First-principles data

## a-InGaZnO₄, O atom (neighbours Ga at 1.86 Å (which has 4 O), Ga at 1.96 Å (5 O), Zn at 2.09 Å (4 O), In at 2.61 Å (5 O); 3.42 Å from the defect) at an O vacancy holding two H (charge +1; as H2; the missing O was bonded to 2 In and 1 Ga; nearest metals In at 2.1 Å, Ga at 2.3 Å, In at 3.0 Å, Ga at 3.7 Å and Ga at 3.8 Å)
LAK on r2SCAN geometries results
remark: a learned potential made the glass; it may ionize in a larger cell; this form is never the stable one in HSE06
integrated s spin density within the atom's PAW sphere: 0.008 electrons
p-projected spin density integrated over the atomic PAW sphere: 0.034 electrons